monoclinic LiAg3O4 in P2/m, No. 10 by r2SCAN → magnetic moment 0.00 Bohr magnetons per atom
orthorhombic Mg3ZnSe4 in Pmn2_1, No. 31 by TASK → calculated TASK lowest direct band gap minus fundamental band gap 0.00 eV
monoclinic K3TbF6 in P2_1/c, No. 14 by r2SCAN → B0 34 GPa
monoclinic SnV3O9 in Cc, No. 9 by r2SCAN+U → shear modulus 26 GPa, Young modulus 63 GPa
orthorhombic RbLaCdTe3 in Cmcm, No. 63 by Boltzmann equation in r2SCAN+rVV10 → off-diagonal share of the lattice thermal conductivity at room temperature from r2SCAN Boltzmann transport 10.13 %, max/min LTC anisotropy at room temperature (DFT-r2SCAN + BTE) 4.18, lattice contribution to the thermal conductivity along the least conducting axis at room temperature, calculated by solving the BTE with the r²SCAN functional 0.33 W/m-K, average relative linewidth ⟨Γ/ω⟩ at room temperature from the r2SCAN phonon Boltzmann equation 2.84 %, isotropically averaged lattice contribution to the thermal conductivity at room temperature (vdW-corrected r2SCAN) 0.821 W/m-K
orthorhombic Tb2Os2Al in Immm, No. 71 by r2SCAN → shear modulus 38 GPa, Young modulus 104 GPa
rhombohedral Sc4SnS2 in R-3m, No. 166, spin-orbit: if heavy by Eliashberg theory (on r2SCAN's linear response, with PBEsol's spin-orbit correction) → isotropic Eliashberg Tc 0.6 K, anisotropic Eliashberg Tc (r2SCAN, with any spin-orbit correction) 0.8 K, electron-phonon coupling strength 0.48, r2SCAN logarithmically averaged phonon energy ħω_log, with the spin-orbit coupling correction if any 11.4 meV, r2SCAN electronic specific heat coefficient γ, including any spin-orbit correction 11.93 mJ/(mol K²), defect-free London length λL calculated with r2SCAN, including the spin-orbit correction if any 84 nm
MgHgTe2 in R3m by r2SCAN, without spin-orbit coupling, over all directions → electron band mass 0.08 m_0
La3TbO6 in R-3, (11-23) surface by r2SCAN → surface energy γ 1.03 J m⁻²
orthorhombic Sr4Mn3O10 in Cmce, No. 64 by r2SCAN+U with the gap of HSE06, with independent particles → k (film, λ = 193 nm) 1.00, thin-film refractive index (n) at λ = 193 nm 1.97
orthorhombic HfAsTe in Immm, No. 71 by r2SCAN → mean free path above which phonons carry half of the heat at room temperature (Boltzmann transport, r²SCAN) 37.2 nm, τ_4ph⁻¹/τ_tot⁻¹ for heat-carrying modes (r2SCAN-BTE, T = 300 K) 7.0 %
ZnIn2GeN4 in I-42m by AMSET without the carriers' screening of phonons (r2SCAN's bands fitted to HSE06's, with spin-orbit coupling) → AMSET-calculated electron mobility μe at 600 K 266 cm²/Vs, maximum n-type power factor at 600 K (AMSET) 4.7 μW/(cm K²), AMSET thermopower at n = 10¹⁹ cm⁻³ and T = 600 K -140 μV K⁻¹, maximum n-type thermoelectric figure of merit at 600 K for an assumed κL 0.23, electron drift mobility along the second-best axis at T = 600 K from AMSET 264 cm²/Vs, 1/τ_POP (electrons, pure crystal, 600 K) 40.7 per ps
orthorhombic Ba4Y2Fe2O11 in Pmc2_1, No. 26, gap: own, wavelength: 248, period: 100, width: 30, height: 150 by Meep, on r2SCAN+U → WGP ER (λ = 248 nm) 7.9 dB, optical transmission through the wire-grid polarizer (WGP) at 248 nm 66 %
tetragonal Ta2Os5SiB2 in P4/mbm, No. 127 by r2SCAN → shear modulus 185 GPa, Young modulus 470 GPa
orthorhombic tin tungstate by DD-r2SCANH with spin-orbit coupling → calculated band gap 2.43 eV [experiment: band gap = 1.7 eV (α (orthorhombic), indirect, approximate)]
RaCuCdF7 in P21/c by r2SCAN+U → calculated density 6.20 g/cm3, energy relative to competing phases -34 meV atom⁻¹